Computed values

Calculations on a near-interface Si vacancy in SiO2/Si0.5Ge0.5(001) with the Si0.5Ge0.5 strained to match Si (7.9 Å into Si0.5Ge0.5 from interface no. 1, site having 2 Ge and 2 Si atoms as bonding partners) with HISS (remark: one site in one model; the same calculation in HSE06 missed its lab check) yield a trap energy ET − EV for the 0/-1 transition, with respect to the Si0.5Ge0.5 valence band of 0.47 eV and a trap energy ET − EV for the -1/-2 transition, with respect to the Si0.5Ge0.5 valence band of 0.78 eV.